Computed values

CsZnAs(010) slab [C2/m, no. 12], 10.4-Å-thick slab | GGA-PBEsol | E_surf 0.50 J m⁻²
MgScIr4Ga2 [P4/mmm, no. 123], Sn-for-Ga substitution (Sn_Ga) (site 2 of 2), 12.5% Sn doping | r²SCAN+SOC | near-Fermi-level density of states (DOS, window half-width ≈ 0.4 eV) 0.168 states/eV per atom
Pd2AgSn2(10-10) slab [P-3m1, no. 164], 7.8-Å-thick slab | GGA-PBEsol | near-Fermi-level density of states (DOS, window half-width ≈ 0.2 eV) 0.390 states/eV per atom
Co4ZnGa3(11-20) slab [R-3m, no. 166], 10.0-Å-thick slab | DFT-LDA | near-Fermi-level density of states (DOS, window half-width ≈ 0.2 eV) 0.840 states/eV per atom
SnPb2Se4 [Cm] | rVV10 | calculated density 6.658 g/cc | mean NN distance 2.874 Å | a-axis length 25.99 Å | unit-cell parameter b 4.387 Å | cell parameter along the c axis 7.626 Å | cell angle beta (conventional cell) 103.0 °
chalcopyrite ZnSnP2 [I-42d], W substituting for Sn, 1 in 8 | r²SCAN+rVV10 | cell spin magnetic moment 2 μB | largest local spin magnetic moment μ_spin 1.036 μB
delafossite AgInO2 [R-3m, no. 166], P-for-In substitution (P_In), substituted fraction x = 1/7 | HSE06 hybrid DFT | calculated largest E_g near the Fermi energy 1.001 eV | calculated energy gap between occupied and unoccupied states 0.000 eV; vs measured: undoped AgInO2 (α, delafossite, R-3m): band gap = 1.9 eV
Zn3Mo2O9 [P21/m, no. 11], Cd-for-Zn substitution (Cd_Zn) (site 3 of 3), substituted fraction x = 1/6 | GGA-PBEsol | calculated largest E_g near the Fermi energy 2.914 eV | calculated energy gap between occupied and unoccupied states 2.914 eV
ZrSSe [P63mc, no. 186], Te-for-S substitution (Te_S), substituted fraction x = 1/8 | DD-RSH-CAM | calculated largest E_g near the Fermi energy 1.093 eV | calculated energy gap between occupied and unoccupied states 1.093 eV; vs measured: ZrSSe (P-3m1): band gap = 1.46 eV (single crystal, n-type, approximate)
BaSi4O9 [P-6c2, no. 188], Li-for-Si substitution (Li_Si) (6-fold site), substituted fraction x = 1/8 | TASK | cell spin magnetic moment 2.998 μB | largest local spin magnetic moment μ_spin 0.360 μB
Zr3RuZn2(10-10) slab [P-3m1, no. 164], 12.0-Å-thick slab | HSE06 hybrid DFT | work function 3.84 eV
La2Zn5Sn [P21/m, no. 11], Y-for-La substitution (Y_La) (15-fold site), substituted fraction x = 1/8 | GGA-PBEsol | near-Fermi-level density of states (DOS, window half-width ≈ 0.4 eV) 0.468 states/eV per atom
Hf5TiCuTe2 [Amm2] | HSE06 hybrid DFT | V/N 20.3 A^3/atom
SrSn2Ge2(10-11) slab [P-3m1, no. 164], 10.6-Å-thick slab | r2SCAN meta-GGA (remark: doubtful) | near-Fermi-level density of states (DOS, window half-width ≈ 0.2 eV) 0.384 states/eV per atom
Rb2CuAgZn2S4 [C2/m, no. 12] | optB88-vdW | V/N 23.9 A^3/atom
Ga2AlNAs2(010) slab [Cm, no. 8], 5.6-Å-thick slab | HISS (remark: doubtful: it includes the strain energy of another functional's geometry) | E_surf 0.80 J m⁻²
Mg2NiS2O2 [Cmmm, no. 65] | BEEF-vdW | total magnetic moment per atom 0.08 μB per atom
Mo2AlC [R3m], (11-20) surface, 7.5 Å film | HISS | near-Fermi-level density of states (DOS, window half-width ≈ 0.2 eV) 0.452 states/eV per atom
Ba2SrFe2PbO9 [P-3m1] | LAK | near-Fermi-level density of states (DOS, window half-width ≈ 0.4 eV) 0.132 states/eV per atom | near-E_F spin polarization 52.93 % | largest local spin magnetic moment μ_spin 3.552 μB
PbSe [P63/mmc, no. 194] | HSE12s | calculated electronic band gap 0.38 eV; vs measured: PbSe (phase not stated): band gap = 0.27 eV (bulk)
Ba2CN2I2 [C2/m, no. 12] | HSE06 hybrid DFT | calculated direct gap E_g,dir 4.797 eV | hole effective mass (harmonic mean over directions) 1.075 m_0
YCuZnAl2 [I4mm, no. 107], neutral missing Zn atom (V_Zn), 25-atom supercell | TM (remark: doubtful: the average over energy may be far from the value at the Fermi level itself, and can even change the other way) | near-Fermi-level density of states (DOS, window half-width ≈ 0.4 eV) 0.463 states/eV per atom
α-LaB3O6, P-for-O substitution (P_O) (site 1 of 3), substituted fraction x = 1/36 | r²SCAN+D4 (remark: doubtful: the cell isn't fully relaxed) | cell spin magnetic moment 1 μB | largest local spin magnetic moment μ_spin 0.310 μB
MgNiSi3 [C2/m, no. 12], Pt-for-Ni substitution (Pt_Ni), substituted fraction x = 1/10 | mBEEF | near-Fermi-level density of states (DOS, window half-width ≈ 0.4 eV) 0.234 states/eV per atom